Simulation summary

We ran r²SCAN+rVV10 on r²SCAN geometries on an extra W atom in amorphous SiO2 (mean over cells' lowest sites) (remark: not checked against measurements; a learned potential made the glass) and found that its (2+/3+) thermodynamic transition level above the valence band edge is 0.83 eV, its (+/2+) thermodynamic transition level above the valence band edge is 1.88 eV and its (0/+) thermodynamic transition level above the valence band edge is 3.27 eV. We ran PBEsol on HSE06 geometries on an O vacancy with added 2 H (charge +4; 1.8 Å into the amorphous HfO2 from the interface; nearest its centre are H at 1.4 Å, O at 1.8 Å and O at 1.9 Å) in a stack of all-amorphous HfO₂-on-InGaZn₄O₇ stack (remark: atoms' shifts narrowly missed their lab check; one small model of the interface; includes a wider rearrangement of the stack; the passivant doesn't stay bonded at the defect) and found that its defect-induced initial-state Hf 4f core-level shift for one atom 3.0 Å from the defect center is 0.82 eV, its defect-induced initial-state Ga 2p core-level shift for one atom 3.1 Å from the defect center is 0.79 eV, its defect-induced chemical shift of the oxygen 1s binding energy (initial state, one atom, lower-valued of 2 environments at 3.3 Å from the defect centre) is 0.62 eV, its defect-induced ΔEB(O 1s) (initial state, one atom 3.3 Å from the defect center, higher of 2 distinct values there) is 1.06 eV, its defect-induced initial-state Hf 4f core-level shift for one atom 3.3 Å from the defect center is 0.08 eV and its defect-induced initial-state O 1s core-level shift for one atom 3.8 Å from the defect center is 0.56 eV. We ran DD-PBE0 on HSE06 geometries on Co incorporated on the Si sublattice in 3C-SiC (space group No. 216) (3C polytype, charge -2, spin 3/2, about Td symmetry, nucleus: C with 3 Si at 1.82 Å and 1 Co at 2.02 Å, 2.02 Å from the atom with the most spin, mean of 4 alike) and found that its A_iso(¹³C) is -1.44 MHz, its axial component b of the carbon-13 hyperfine tensor (A∥ = a + 2b) is 2.25 MHz and its spin density integrated over the atom's Voronoi cell is 0.067 electrons. We ran r²SCAN+rVV10 on the reaction N-H* + WF6 → N-WF5* + HF (first ligand exchange) on β-Si3N4(10-10) with 4.5 NH2 and 4.5 NH per nm² (1.32 nm² cell) (remark: other bonds change too; charges from the smooth valence density) and found that its AIM charge of the reacting N atom in the transition structure is -1.62 e, its AIM charge of the reacting H atom in the transition structure is 0.61 e, its AIM charge of the reacting W atom in the transition structure is 3.21 e and its AIM charge of the reacting F atom in the transition structure is -0.73 e. When Ir(Me-amd)(CO) + SiH₂Cl₂ → IrH(Me-amd)(SiHCl₂)(CO) (oxidative addition, gas phase) (Me-amd: N,N'-dimethylacetamidinate) is calculated with PW6B95-D3(BJ)//ωB97X-D3(BJ) (remark: the same calculation in ωB97M-V missed its lab check on transition metals' reaction enthalpies), the ΔrH(298 K) is -258.4 kJ/mol. We ran PBEsol ΔSCF on r²SCAN+rVV10 geometries on a C atom (in C3H9Si; bonded to 3 H and Si; one of 3 alike) of reacted SiMe3Cl (split into C3H9Si (on O) and Cl (on Pt)) on Pt(111), with a quarter layer of O in fcc hollows (2×2) (coverage 0.94 per nm²) (remark: not checked against measurements; other products may be lower) and found that its BE(C 1s) + Φ(adsorbate-free surface) − BE(C 1s, C bonded to 3 H and Si in SiMe3Cl gas) is -1.11 eV. When a surface O atom (bonded to 3 La, and to Si of the adsorbate; 0.1 Å below the adsorbate-free surface's top heavy atom) beside reacted SiH2I2 (split into H2ISi (on O) and I (on La)) on hydroxylated hexagonal La2O3(0001), with 10.0 OH per nm² (coverage 0.83 per nm²) is calculated with r²SCAN ΔSCF on r²SCAN+rVV10 geometries (remark: its lab check passed, but had no case like this; one of several forms of this termination; the surface is metastable, as it has a lower form; the substrate's O line converged slowly; other products may be lower; a little less sure, as it converged slowly), the ΔEB(O 1s) relative to the substrate line is 1.84 eV and the final-state contribution to the O 1s core-level shift relative to the substrate peak is 0.91 eV. When the Si-H cleavage reaction between the NH₂O⁻ anion and the native oxide layer on Si in aqueous media (cluster model: Si(OSiH₃)₂(SiH₃)-H) (1 M etchant, 3 more waters treated explicitly, associative channel) is calculated with ωB97M-V/SMD//B3LYP-D4 (remark: this method missed its lab check), the activation free energy at 25 °C (largest rise from the reactants or any earlier minimum) is 51.9 kJ/mol, the log10 k (Eyring, per bond, k in s⁻¹, 25 °C, 1 M etchant) is 3.7 and the log10 of the bimolecular Eyring rate constant per bond (L mol⁻¹ s⁻¹, 25 °C, dilute limit) is 7.6. When a near-interface Ge dangling-bond defect backed by one Ge and two Si at SiO₂ on relaxed Si₀.₅Ge₀.₅(001) (0.5 Å into the Si0.5Ge0.5 from interface 2, total charge 0, reaction: Ge-H → bare Ge + H on a nearby anion) is calculated with r²SCAN (remark: one path at one site in one model; the end is hardly a minimum; the same calculation in HSE06 missed its lab check), the activation energy for the reverse reaction, Ea,r is 0.01 eV and the reaction energy is 1.88 eV. We ran binary-encounter-Bethe (BEB) theory on Hartree-Fock orbitals with an ωB97M-V threshold on gaseous SnF2I (name: difluoroiodotin) (remark: this method missed its lab check) and found that its maximum total electron ionization cross section σ_max is 9.47 Å². We ran r²SCAN on an O atom (bonded to 2 In and 1 Ga; to 3 In and 1 Ga without the defect; 2.32 Å from the defect) at an O vacancy (charge +2; the missing O was bonded to 2 In and 1 Ga; nearest metals Ga at 2.1 Å, In at 2.2 Å, In at 2.3 Å, In at 3.1 Å and Zn at 3.4 Å) in a-InGaZnO (In:Ga:Zn = 3:1:1) (remark: such values missed their lab check; a learned potential made the glass) and found that its ¹⁷O quadrupole coupling C_Q (eQV_zz/h) is 4.96 MHz and its η (EFG) is 0.29. We ran r²SCAN on an O atom (bonded to 4 Zn; 3.38 Å from the defect) at an O vacancy (charge 0; the missing O was bonded to 4 Zn; nearest metals Zn at 1.7 Å, Zn at 1.8 Å, Zn at 1.9 Å, Zn at 2.1 Å and Zn at 3.2 Å) in amorphous In-Zn oxide (In:Zn = 1:5) (remark: such values missed their lab check; a learned potential made the glass; it may ionize in a larger cell; the sign means little, as η is near 1) and found that its ¹⁷O quadrupole coupling C_Q (eQV_zz/h) is 3.76 MHz and its η (EFG) is 0.92.